First-principles data

Q: What does HSE give for tetragonal Ba8La [I4/mmm]?
A: The computed energy gap is 0.00 eV.

Q: What does r²SCAN give for tetragonal NaLi2CrO4(100) [I-42m] (5.0 Å film)?
A: The electron affinity χ is 3.70 eV.

Q: What does r²SCAN+D3(BJ) give for a neutral Al vacancy (next to 4 P) in Al3B2P3As2 [R3m] (70-atom cell, from the pure elements) (remark: doubtful: it includes the strain energy of another functional's geometry)?
A: The formation energy is 4.04 eV.

Task: estimate the GGA-PBEsol result for the (11-20) surface of BaMgAu2Al2 [P-3m1] (4.5 Å film).
Answer: work function Φ 3.68 eV

Task: estimate the r²SCAN result for tetragonal CdZn2STe2 [I-4m2].
Answer: volume per atom 27.3 Å³/atom

Q: What does LDA+U give for rhombohedral MgMn2F6(0001) [R-3] (10.1 Å film)?
A: The IP is 7.58 eV.

Task: estimate the r²SCAN+rVV10 result for a P dopant on a Mo site in epsilon-molybdenum(VI) oxide (1 in 8).
Answer: a-axis lattice constant 3.882 angstrom, b 3.613 angstrom, unit-cell edge length c 7.517 angstrom, ⟨d⟩ from the doped site to its 4 NNs 1.551 angstrom and change in average atomic volume 3.799 %

Q: What does r²SCAN give for tetragonal BaZn2Ga6 [P4/mmm] (remark: doubtful)?
A: The D(E) averaged from about 0.4 eV below to about 0.4 eV above E_F is 0.326 states/eV per atom.

Task: estimate the HSE result for an Au dopant on an Al site (12-fold site) in ε-Fe5Al8 (1 in 16) (remark: doubtful).
Answer: total spin magnetic moment of the cell 20.38 μB

Task: estimate the PBEsol+DMFT result for tetragonal V2MoO6 [P42/mnm].
Answer: max. long-lived d moment (PM state) 0.584 μB, maximum short-time (τ = 0) d-shell moment 1.651 μB and quasiparticle mass renormalization 1.746

Task: estimate the r²SCAN+D3(BJ) result for a neutral Sc-on-Y antisite (site 1 of 3) in tetragonal Y3Sc2InN6 [P4mm] (48-atom cell, from the pure elements).
Answer: formation energy -0.35 eV

Q: What does HSE give for a sheet of LiSnBr3 [Cmc21] (1 layer)?
A: The IP is 6.96 eV.

Q: What does HSE06+D3(BJ) give for trigonal PtPdTe3Se [P3m1]?
A: The computed energy gap is 0.00 eV.

Q: What does r²SCAN give for the (111) surface of USn3 [Pm-3m] (10.5 Å film) (remark: not the ground state)?
A: The D(E) averaged from about 0.2 eV below to about 0.2 eV above E_F is 0.756 states/eV per atom.

Q: What does optB88-vdW give for orthorhombic Co4In3Sn4Pb [Amm2] (remark: doubtful: it includes the strain energy of another functional's geometry)?
A: The formation enthalpy is 0.03 eV atom⁻¹.

Q: What does LDA give for a Ni dopant on a Pt site in trigonal Zr3Pt2AuAl3 [P31m] (1 in 6)?
A: The D(E) averaged from about 0.4 eV below to about 0.4 eV above E_F is 0.558 states/eV per atom.

Q: What does r²SCAN give for the (100) surface of Zr2TaGe2 [P4/mbm] (6.9 Å film)?
A: The D(E) averaged from about 0.2 eV below to about 0.2 eV above E_F is 0.911 states/eV per atom.

Task: estimate the AM05 result for rhombohedral Ga4AlP5(11-20) [R3m] (7.7 Å film).
Answer: electron affinity χ 4.05 eV

Q: What does HSE give for a Pd dopant on a Ni site in tetragonal Ca2NiN2 [I4/mmm] (1 in 6) (remark: doubtful: a hybrid seldom loses a moment, so this one has probably kept a false state from its start)?
A: The computed widest DOS gap near the Fermi level E_F is 1.656 eV, the computed energy separation between the highest filled and lowest empty states is 1.656 eV, the total spin magnetic moment of the cell is 0.000 μB and the largest on-site spin moment is 1.337 μB.

Task: estimate the r²SCAN+rVV10 result for rhombohedral PbAt2 [R-3m].
Answer: a-axis lattice constant 4.607 angstrom, unit-cell edge length c 21.92 angstrom, theoretical density 7.756 g/cm³, average nearest-neighbour interatomic distance 3.312 angstrom and mean layer spacing 7.306 angstrom

Q: What does HSE give for orthorhombic RhPtPd2Ga2(110) [Pmc21] (3.6 Å film)?
A: The work function Φ is 4.83 eV.

Task: estimate the GGA-PBEsol result for trigonal BaZrNb2O8 [P-3m1].
Answer: electron band mass 0.96 m0

Q: What does r²SCAN+rVV10 give for a Cd dopant on a Tl site (3-fold site) in orthorhombic Tl3NbO4 [Imm2] (1 in 12)?
A: The total spin magnetic moment of the cell is 1 μB and the largest on-site spin moment is 0.126 μB.

Task: estimate the r²SCAN+rVV10 result for orthorhombic trinickel phosphide [Cmcm].
Answer: computed energy gap 0.00 eV
Measurements on Ni3P (I-4) find a band gap of 0 eV (a metal, no gap).

Task: estimate the GGA-PBEsol result for the (001) surface of V2Au [C2/m] (5.9 Å film).
Answer: D(E) averaged from about 0.2 eV below to about 0.2 eV above E_F 0.965 states/eV per atom

Q: What does r²SCAN+rVV10 give for tetragonal Sc3Ru2Co(110) [P4/mmm] (8.9 Å film) (remark: doubtful: it includes the strain energy of another functional's geometry)?
A: The surface energy γ is 2.32 J/m^2.

Task: estimate the SG4 result for hexagonal ruthenium monoboride(10-10) [P63/mmc] (7.4 Å film).
Answer: D(E) averaged from about 0.2 eV below to about 0.2 eV above E_F 0.517 states/eV per atom

Q: What does HSE give for RuPtZnAl [F-43m]?
A: The D(E) averaged from about 0.2 eV below to about 0.2 eV above E_F is 0.222 states/eV per atom and the average v_F is 10.30 10⁵ m/s.

Q: What does r²SCAN give for orthorhombic V2Ga3Si [Fdd2]?
A: The formation enthalpy is -0.10 eV atom⁻¹.

Q: What does GGA-PBEsol give for the (110) surface of Ge2SnTe4 [C2/m] (11.6 Å film)?
A: The work function Φ is 4.70 eV.

Task: estimate the r²SCAN result for monoclinic Mg3LaRh8 [Cm].
Answer: a-axis lattice constant 9.014 angstrom, b 5.204 angstrom and unit-cell edge length c 9.070 angstrom

Task: estimate the HSE result for a neutral Mg-on-Ga antisite in orthorhombic MgZnGa2Al2O8 [Imm2] (28-atom cell, from the pure elements) (remark: doubtful: it includes the strain energy of another functional's geometry).
Answer: formation energy 1.38 eV